Computed values

1. Sb substituting for Si at the (114)[1-10] symmetric tilt grain boundary in C11b WSi2, substituting for Si 2.6 Å from the boundary plane, one solute atom per 0.82 nm²: DFT-r2SCAN (remark: not checked against measurements) segregation energy from a substitutional site in bulk WSi2 (negative if bound) -0.24 eV
2. Mn_W substitutional defect at the coincidence-site interface of tetragonal-phase WSi2(110) and Ti-terminated TiN(111), substituting on the most compressed W site, one solute atom per 0.71 nm², matched at 4:9 surface cells, rotated by 0.2°, TiN strained by 1.2% and 0.4%: DFT-r2SCAN (remark: not checked against measurements; an idealized interface, with no sites tried inside the TiN) segregation energy from a substitutional site in bulk WSi2 (negative if bound) -0.07 eV
3. Sb on the Si site at the coincidence interface between tetragonal WSi2(110) and Ta-terminated TaN(0001) in the WC structure, substituting on the most compressed Si site, one solute atom per 0.71 nm², matched at 4:9 surface cells, rotated by 0.2°, TaN strained by 3.1% and 2.3%: DFT-r2SCAN (remark: not checked against measurements; an idealized interface, with no sites tried inside the TaN) segregation energy from a substitutional site in bulk WSi2 (negative if bound) 0.17 eV